With ωB97X-D3(BJ), we obtain for an intermediate in the gas-phase ligand metathesis WHBr4 + BH3 → WH2Br3 + BH2Br (doublet, before the old bond breaks but after the new one forms) a separation of the boron and bromine atoms between which the reaction forms a bond of 2.01 Å and a Mayer bond order of the B–Br bond formed in the reaction of 0.98. With ωB97X-D3(BJ), we obtain for the transition state of the gas-phase ligand exchange NbBr5 + BCl3 → NbBr4Cl + BBrCl2 (singlet path, step 1 of 2) a separation of the boron and bromine atoms between which the reaction forms a bond of 2.49 Å and a Mayer bond order of the B–Br bond formed in the reaction of 0.36. With ωB97X-D3(BJ), we obtain for the transition state of the gas-phase ligand exchange BBr3 + SiH(CH3)3 → BHBr2 + SiBr(CH3)3 (singlet path) a distance between the B and Br atoms of the bond being broken of 2.05 Å, a MBO of the breaking B–Br bond of 0.92, a distance between the Si and H atoms of the bond being broken of 1.81 Å, a MBO of the breaking Si–H bond of 0.33, a B-H distance (forming bond) of 1.23 Å and a forming-bond B-H Mayer BO of 0.62. Calculations on the activated complex in the gas-phase protolytic reaction between BBr3 and CH3SH that yields BBr2SCH3 and HBr (on the singlet potential energy surface) with ωB97X-D3(BJ) yield a distance between the B and Br atoms of the bond being broken of 2.47 Å, a MBO of the breaking B–Br bond of 0.54, a distance between the H and S atoms of the bond being broken of 1.65 Å, a MBO of the breaking H–S bond of 0.43, a B-S distance (forming bond) of 1.89 Å and a forming-bond B-S Mayer BO of 1.02. With ωB97X-D3(BJ), we obtain for the initial complex of BBr(CH2CH3)2 with Zn(C2H5)2 on the gas-phase ligand-exchange pathway to B(CH2CH3)3 + Zn(C2H5)Br (multiplicity: singlet) an interatomic distance R(B-Br) for the bond cleaved during the reaction of 1.95 Å, a bond order (Mayer) of the B–Br bond broken on going from reactants to products of 1.16, an interatomic distance R(Zn-C) for the bond cleaved during the reaction of 1.97 Å, a bond order (Mayer) of the Zn–C bond broken on going from reactants to products of 0.95, a separation of the boron and carbon atoms between which the reaction forms a bond of 3.35 Å and a Mayer bond order of the B–C bond formed in the reaction of 0.00.